We ran r2SCAN-D4//PBE0-D3(BJ) on the gas-phase reaction ZrF4(AsH3) → ZrF4 + AsH3 (remark: not checked against measurements) and found that its bond dissociation enthalpy at 298 K is 26.5 kJ/mol.
We ran r2SCAN-D4//PBE0-D3(BJ) on the gas-phase reaction AlH2Cl → AlH2 + Cl (remark: not checked against measurements) and found that its bond dissociation enthalpy at 298 K is 494.3 kJ/mol.
We ran ωB97M-V//PBE0-D3(BJ) on the gas-phase reaction SnCl3I → SnCl2I + Cl and found that its bond dissociation enthalpy at 298 K is 342.6 kJ/mol, its Gibbs free energy of reaction at 298 K and 1 bar is 299 kJ/mol, its Gibbs free energy of reaction at 500 K and 1 bar is 268 kJ/mol and its Gibbs free energy of reaction at 700 K and 1 bar is 237 kJ/mol.
We ran r2SCAN-D4//PBE0-D3(BJ) on the gas-phase reaction ZrCl2(OH)2 → ZrCl(OH)2 + Cl (remark: not checked against measurements) and found that its bond dissociation enthalpy at 298 K is 492.4 kJ/mol.
We ran PBE0-D3(BJ) on the gas-phase reaction TeHMe → TeH + Me (remark: spin-orbit coupling is treated only roughly) and found that its bond dissociation enthalpy at 298 K is 219.0 kJ/mol and its entropy change of the reaction at 298 K and 1 bar is 129 J/(mol K).
When the gas-phase reaction NbI4 → NbI3 + I is calculated with r2SCAN-D4//PBE0-D3(BJ) (remark: not checked against measurements), the bond dissociation enthalpy at 298 K is 278.4 kJ/mol.
We ran ωB97M(2)//PBE0-D3(BJ) on the gas-phase reaction WCl5(NH3) → WCl5 + NH3 (remark: this method missed its lab check; spin-orbit coupling is treated only roughly) and found that its bond dissociation enthalpy at 298 K is 117.0 kJ/mol.
When the gas-phase reaction GeBr3 → GeBr2 + Br is calculated with ωB97M(2)//PBE0-D3(BJ), the bond dissociation enthalpy at 298 K is 139.4 kJ/mol.